formula & symmetry & theory & E above hull [meV per atom] & density ρ [g/cm³] & DFT+SOC formation energy [eV/atom] \\
\hline
BiMgCrO₅ & P2₁/c & r2SCAN+U & 54 & 5.50 & -1.954 \\